Simulation summary

Q: What does HSE06 on r2SCAN geometries give for a Zn atom (bonded to 3 O and 1 H; to 4 O without the defect; 1.67 Å from the defect) at an O vacancy holding one H (charge +1; as H on metal; the missing O was bonded to 2 Ga and 1 Zn; nearest metals Zn at 2.2 Å, Ga at 2.2 Å, Ga at 2.4 Å, Zn at 2.8 Å and Ga at 3.2 Å) in a-InGaZnO4 (remark: such values missed their lab check; a learned potential made the glass)?
A: The quadrupole coupling C_Q of ⁶⁷Zn is 19.2 MHz.